{"compound": "the gas-phase abstraction Rh(EtCp)(CO)2 + NH2 → Rh(cyclo[C(CH2CH2)CHCHCHCH])(CO)2 + NH3", "method": "ωB97X-D3(BJ)", "Hirshfeld charge q(Rh) in the first product [e]": 0.21, "interatomic distance R(N-H) of the newly created bond in the second product [angstrom]": 1.01, "Mayer bond order of the new N-H bond in the second product": 1.00, "Hirshfeld partial charge q(N) in the second product [e]": -0.33}